First-principles data

With DFT-r2SCAN, we obtain for Li2YScSe4 [P2/m] a Sc–Se nearest-neighbor distance of 2.73 Å, a Li–Se nearest-neighbor distance of 2.76 Å and an Y–Se nearest-neighbor distance of 2.83 Å.

With DFT-r2SCAN, we obtain for BaOs4Sb12 [Im-3] an Os–Sb nearest-neighbor distance of 2.65 Å and a Ba–Sb nearest-neighbor distance of 3.56 Å.

With DFT-r2SCAN, we obtain for Na5Tl2O5 [C2/m] a Tl–O nearest-neighbor distance of 2.15 Å and a Na–O nearest-neighbor distance of 2.31 Å.

Calculations on NaTbS2 [R-3m] with DFT-r2SCAN yield a Tb–S nearest-neighbor distance of 2.76 Å and a Na–S nearest-neighbor distance of 2.92 Å.

Calculations on C28H32N6 [P-1] with r2SCAN+rVV10 yield a C–H nearest-neighbor distance of 1.08 Å and a C–N nearest-neighbor distance of 1.34 Å.

Calculations on K4Zn2SnSi [Amm2] with DFT-r2SCAN yield a Zn–Si nearest-neighbor distance of 2.34 Å, a Zn–Sn nearest-neighbor distance of 2.59 Å, a distance between nearest potassium atoms of 3.49 Å and a K–Si nearest-neighbor distance of 3.59 Å.

Calculations on NbV2Co9 [P4/mmm] with DFT-r2SCAN yield a V–Co nearest-neighbor distance of 2.44 Å, a distance between nearest cobalt atoms of 2.47 Å and a Nb–Co nearest-neighbor distance of 2.53 Å.

With DFT-r2SCAN, we obtain for Y3SnS2 [P-3m1] an Y–S nearest-neighbor distance of 2.79 Å and an Y–Sn nearest-neighbor distance of 3.07 Å.

Calculations on Ag5Ga4 [I4/mmm] with DFT-r2SCAN yield a distance between nearest silver atoms of 2.82 Å and an Ag–Ga nearest-neighbor distance of 2.82 Å.

Calculations on KSb3O4Cl2 [Amm2] with DFT-r2SCAN yield a Sb–O nearest-neighbor distance of 2.09 Å, a K–O nearest-neighbor distance of 2.74 Å and a K–Cl nearest-neighbor distance of 3.06 Å.

Calculations on Sc2Zn2Al [P4/mbm] with DFT-r2SCAN yield a distance between nearest zinc atoms of 2.47 Å, a Zn–Al nearest-neighbor distance of 2.64 Å and a Sc–Zn nearest-neighbor distance of 2.78 Å.

With DFT-r2SCAN, we obtain for ScPd3Cu2 [Cmmm] a Pd–Cu nearest-neighbor distance of 2.59 Å and a Sc–Pd nearest-neighbor distance of 2.63 Å.

Calculations on DyPtAl [Pnma] with DFT-r2SCAN yield a Pt–Al nearest-neighbor distance of 2.58 Å and a Dy–Pt nearest-neighbor distance of 2.84 Å.

Calculations on Sc2Mg3Pd4 [P-3m1] with DFT-r2SCAN yield a Mg–Pd nearest-neighbor distance of 2.72 Å and a Sc–Pd nearest-neighbor distance of 2.76 Å.

Calculations on Hf2WAl3 [R-3m] with DFT-r2SCAN yield a distance between nearest aluminum atoms of 2.63 Å, a W–Al nearest-neighbor distance of 2.66 Å and a Hf–W nearest-neighbor distance of 3.08 Å.

With r2SCAN+U, we obtain for Rb4CdNp3O12 [Im-3m] a Np–O nearest-neighbor distance of 1.94 Å, a Cd–O nearest-neighbor distance of 2.36 Å and a Rb–O nearest-neighbor distance of 3.04 Å.

With DFT-r2SCAN, we obtain for Ba2CoNi4Ge4 [C2/m] a Ni–Ge nearest-neighbor distance of 2.29 Å, a Co–Ni nearest-neighbor distance of 2.46 Å and a Ba–Ge nearest-neighbor distance of 3.39 Å.

Calculations on Zr6Pt2C [P21/c] with DFT-r2SCAN yield a Zr–C nearest-neighbor distance of 2.29 Å and a Zr–Pt nearest-neighbor distance of 2.68 Å.

With DFT-r2SCAN, we obtain for K2PtH2F8 [P21/c] a H–F nearest-neighbor distance of 0.96 Å, a Pt–F nearest-neighbor distance of 1.94 Å and a K–F nearest-neighbor distance of 2.63 Å.

With r2SCAN+rVV10, we obtain for CsPbHgCl5 [C2/c] a Hg–Cl nearest-neighbor distance of 2.50 Å, a Pb–Cl nearest-neighbor distance of 2.78 Å and a Cs–Cl nearest-neighbor distance of 3.36 Å.

With DFT-r2SCAN, we obtain for Ca2PdGe3 [P6/mmm] a distance between nearest germanium atoms of 2.45 Å, a Pd–Ge nearest-neighbor distance of 2.45 Å, a Ca–Ge nearest-neighbor distance of 3.23 Å and a Ca–Pd nearest-neighbor distance of 3.23 Å.

Calculations on Ni4ZnSb [C2/m] with DFT-r2SCAN yield a distance between nearest nickel atoms of 2.54 Å, a Ni–Sb nearest-neighbor distance of 2.56 Å and a Ni–Zn nearest-neighbor distance of 2.56 Å.

Calculations on Zr3FeAl3Ge2 [P-62m] with DFT-r2SCAN yield a Fe–Al nearest-neighbor distance of 2.51 Å, an Al–Ge nearest-neighbor distance of 2.64 Å and a Zr–Fe nearest-neighbor distance of 2.65 Å.

With DFT-r2SCAN, we obtain for Y2Pt4AgAl3 [P-4m2] a Pt–Al nearest-neighbor distance of 2.42 Å, a Pt–Ag nearest-neighbor distance of 2.71 Å and an Y–Pt nearest-neighbor distance of 3.02 Å.